TiRu2Al in #123, (110) face, film 8.5 angstroms in thickness by LDA -> density of states within about 0.2 eV of the Fermi level 0.685 states/eV per atom
CeNiGa6 in #123, neutral Ni-on-Ga antisite (NiGa) (next to 5 Ga), 32-atom cell, μi = μi(pure element) by MACE-MPA-0 (machine-learned potential) -> formation energy -0.6 eV
TaNi2Ge3 in #123 by HSE06 -> theoretical band gap 0.0 eV
HfPd2Au in #123, (110) face, film 9.7 angstroms in thickness by r²SCAN+SOC (remark: doubtful: it includes the strain energy of another functional's geometry) -> surface energy 1.4 J/m²
PdSnS in #29, neutral Sn self-interstitial (Sn_i), 24-atom supercell by r2SCAN -> largest shift of a host atom 1.216 Å
Hf3ZrNi6 in Cm by r2SCAN -> volume 15 Å³ per atom
KB2TaO6 in #31, P substituting for O (PO) (site 2 of 4), substitution level 1/24 by r2SCAN -> theoretical widest gap near the Fermi level 1.076 eV, theoretical gap between filled and empty levels 1.044 eV
HfZrAg in #123, (110) face, film 9.0 angstroms in thickness by r2SCAN -> theoretical band gap 0.0 eV